DFT results

formula; space group; system; theory; V/N [A^3/atom]
WMoTe4; Pm; -3% biaxial strain in the (001) plane; PBE+D3(BJ); 24